r2SCAN+rVV10 gives Im-3m Fe(110) on P4/nmm Ba2OTe(001) (remark: this method failed a lab check: work of separation) a work of interfacial separation of 1.03 J m-2.
r2SCAN+rVV10 with HSE06 band edges gives a tetragonal BaCu2O2 (100)/tetragonal AlGaAs2 (100) [zincblende (110)] stack, lattice match 2 a VBO (film relative to the substrate) of -0.407 eV and a CBO (film relative to the substrate) of 0.427 eV.